DFT results

When gaseous PH2F (name: fluorophosphine) is calculated with ωB97X-D3(BJ), the ω_harm (mode 1 of 6, numbered by increasing wavenumber) is 828 1/cm, the ω_harm (mode 2 of 6, numbered by increasing wavenumber) is 935 1/cm, the ω_harm (mode 3 of 6, numbered by increasing wavenumber) is 988 1/cm, the ω_harm (mode 4 of 6, numbered by increasing wavenumber) is 1144 1/cm, the ω_harm (mode 5 of 6, numbered by increasing wavenumber) is 2410 1/cm and the ω_harm (mode 6 of 6, numbered by increasing wavenumber) is 2416 1/cm.